DFT results

Within DFT-PBEsol, scheelite-type SrWO$_{4}$ (+3.6% uniaxial strain along [001]) is found to have a m$_{h}$* (harmonic average over directions) of 2.414 m₀, a strain energy of 4.232 meV atom⁻¹ and a stress along the uniaxial loading direction (positive for tension) of 2.787 GPa. Within PBE+D4, MgZn3O4 [P3m1] is found to have a m$_{h}$* (harmonic average over directions) of 0.791 m₀. In$_{3}$GaO$_{6}$ [R3] (-0.75% biaxial strain in the (0001) plane) was studied in RPBE (remark: doubtful), where its m$_{h}$* (harmonic average over directions) equals 1.605 m₀. Within rVV10, InF [Fm-3m] is found to have a m$_{h}$* (harmonic average over directions) of 0.258 m₀.